formula & symmetry & case & functional & remark & result \\
\hline
InAlMgO$_4$ & R3m, No. 160 & +4.5% shear strain between [11-20] and [0001] & LDA & - & E$_{strain}$ 4.790 meV atom⁻¹; τ 3.096 GPa \\
Nb$_3$Mo$_3$AgAl & Pmm2, No. 25 & +2.4% uniaxial strain along [010] & PET-OMat-S (machine-learned potential) & - & E$_{strain}$ 5.862 meV atom⁻¹; σ$_{uniaxial}$ (tensile > 0) 4.459 GPa \\
SnMoSe$_4$ & - & two-dimensional crystal, +2.4% uniaxial strain in its plane, at right angles to a shortest lattice vector & r²SCAN & doubtful & E$_{strain}$ 4.326 meV atom⁻¹ \\
GeSi2 & C2/m & +1.5% uniaxial strain along [100] & GFN1-xTB (tight binding) & - & E$_{strain}$ 1.614 meV atom⁻¹; σ$_{uniaxial}$ (tensile > 0) 1.502 GPa \\
FePtNi$_6$ & Pmm2, No. 25 & -1% biaxial strain in the (001) plane & MACE-MPA-0 (machine-learned potential) & - & E$_{strain}$ 2.593 meV atom⁻¹; mean in-plane normal stress in the tension-positive convention -3.597 GPa \\
Si2GeO6 & C222 & +1% biaxial strain in the (001) plane & r²SCAN & - & E$_{strain}$ 0.906 meV atom⁻¹; mean in-plane normal stress in the tension-positive convention 1.222 GPa \\
Ag2ClBr & Imma & +3.6% biaxial strain in the (001) plane, other dimensions held & GFN1-xTB (tight binding) & - & E$_{strain}$ 20.45 meV atom⁻¹; mean in-plane normal stress in the tension-positive convention 3.548 GPa \\
LaLuO$_3$ & P3m1, No. 156 & -1.6% uniaxial strain along [0001] & AM05 & - & E$_{strain}$ 1.283 meV atom⁻¹; σ$_{uniaxial}$ (tensile > 0) -1.758 GPa \\
SnGeSTe & Cm, No. 8 & -3% uniaxial strain along [010], other dimensions held & PBE & - & E$_{strain}$ 6.268 meV atom⁻¹; σ$_{uniaxial}$ (tensile > 0) -2.465 GPa \\
In$_2$CS & P3m1, No. 156 & +2% biaxial strain in the (0001) plane, other dimensions held & MACE-MPA-0 (machine-learned potential) & - & E$_{strain}$ 6.064 meV atom⁻¹; mean in-plane normal stress in the tension-positive convention 2.188 GPa \\
HfMo$_5$CN$_5$ & P3m1, No. 156 & -2.25% biaxial strain in the (0001) plane & PET-MAD-S 1.6 (machine-learned potential) & - & E$_{strain}$ 15.77 meV atom⁻¹; mean in-plane normal stress in the tension-positive convention -11.21 GPa \\
BaSrTiPbO$_6$ & Pmm2, No. 25 & +2.4% biaxial strain in the (001) plane, other dimensions held & PBE & - & E$_{strain}$ 13.88 meV atom⁻¹; mean in-plane normal stress in the tension-positive convention 5.873 GPa \\
Fe$_6$PtPd$_5$ & P4/mmm, No. 123 & -2.4% uniaxial strain along [100] & PBE & doubtful & E$_{strain}$ 7.217 meV atom⁻¹ \\
CsPbBr$_2$I & P4/mmm, No. 123 & +1.6% biaxial strain in the (100) plane & PET-OMat-S (machine-learned potential) & - & E$_{strain}$ 2.989 meV atom⁻¹; mean in-plane normal stress in the tension-positive convention 0.622 GPa \\
Tl$_3$VSe$_4$ & I$\bar{4}$3m, No. 217 & -3% biaxial strain in the (001) plane & PET-MAD-S 1.6 (machine-learned potential) & - & E$_{strain}$ 9.103 meV atom⁻¹; mean in-plane normal stress in the tension-positive convention -1.661 GPa \\
Al$_2$GeSiO$_7$ & Cm, No. 8 & -2.25% biaxial strain in the (001) plane, other dimensions held & rigid-ion Morse (force field) & - & E$_{strain}$ 15.78 meV atom⁻¹; mean in-plane normal stress in the tension-positive convention -11.55 GPa \\